When CoCl$_{2}$ on Co/Si-terminated CoSi$_{2}$(110) is calculated with detailed balance with unit sticking on RPBE//rev-vdW-DF2 (remark: the same calculation in rev-vdW-DF2 missed its lab check on binding energies), the log10 of the desorption rate constant in s⁻¹ (200 °C) is -5.7, the log10 of the desorption rate constant in s⁻¹ (300 °C) is -1.6 and the log10 of the desorption rate constant in s⁻¹ (400 °C) is 1.2.
When the etch step (*Si)2GeF2 → the surface without it + GeF2(g) (GeF2 leaving; once the site has reacted with 1 F2; Ge in place of the reacting Si atom) on dimer-reconstructed Si(100)-(2×1) surface with each dimer atom capped by one F (simulation cell with a 1.18 nm² cross-section parallel to the surface) is calculated with r2SCAN+rVV10 (remark: this method missed its lab check on desorption), the reaction energy (to the separated products) is 2.43 eV and the desorption energy of the gaseous product is 0.58 eV.
We ran r2SCAN+rVV10 on aminated m-HfO$_{2}$(001) (initially 3.8 μ-NH$_{2}$ nm⁻² and 3.8 μ-OH nm⁻²) at an adsorbed HF coverage of 7.6 nm⁻² (simulation cell with a 1.05 nm² cross-section parallel to the surface) (remark: a rebuilt layer, which a real surface needn't reach; the starting surface has a lower form) and found that its mean Bader charge (added F bonded to 2 Hf) is -0.79 e and its mean F-Hf bond length (added F bonded to 2 Hf) is 2.166 Å.
When a Si dangling bond (backed by three N) near the interface of SiO2 on Si3N4 (6.8 Å deep in a-Si$_{3}$N$_{4}$, measured from interface 1) is calculated with TASK (remark: one site in one model; a metastable level in HSE06; a nearby site is lower; a lower state of another sort isn't counted; the same calculation in HSE06 missed its lab check), the transition level above valence band of amorphous Si3N4 (+1/0) is 3.28 eV and the transition level above valence band of amorphous Si3N4 (0/-1) is 3.13 eV.